Task: estimate the hybrid DFT (HSE06) result for a Va_Ti^{0} center in LaTi2Ir2 (space group I4/mmm) (simulation box of 25 atoms).
Answer: density of states N(E) averaged over approximately EF ± 0.4 eV 0.725 states/eV per atom

Task: estimate the mBEEF result for a Va_Y^{0} center in BaYCu2Ge2 (space group P-3m1) (simulation box of 24 atoms).
Answer: density of states N(E) averaged over approximately EF ± 0.4 eV 0.457 states/eV per atom

Q: What does hybrid DFT (HSE06) give for a Va_Al^{0} center (4-fold site) in IrAl6Si2 (space group P31m) (simulation box of 27 atoms)?
A: The density of states N(E) averaged over approximately EF ± 0.4 eV is 0.244 states/eV per atom.

Task: estimate the r2SCAN+D3(BJ) result for a 2D slab of Zr3TaSe8.
Answer: density of states N(E) averaged over approximately EF ± 0.4 eV 0.328 states/eV per atom

Task: estimate the SCAN+rVV10 result for CoIr2Ni3GeSi5 (space group Pmm2).
Answer: density of states N(E) averaged over approximately EF ± 0.4 eV 0.283 states/eV per atom, spin polarization around the Fermi energy -11.04 % and largest on-site spin moment 0.699 μ_B

Q: What does DFT-PBEsol give for V substituting for Mo in TiMoC2 (space group R-3m) (1 in 7)?
A: The density of states N(E) averaged over approximately EF ± 0.4 eV is 0.356 states/eV per atom.

Q: What does WC give for a Va_Si^{0} center (next to 4 Mo, 5 Si and 1 W) in NbWMo2Si8 (space group I4/mmm) (simulation box of 24 atoms)?
A: The density of states N(E) averaged over approximately EF ± 0.4 eV is 0.412 states/eV per atom.

Task: estimate the OFR2 result for Sn4S3SeTe4 (space group Cm).
Answer: density of states N(E) averaged over approximately EF ± 0.4 eV 0.365 states/eV per atom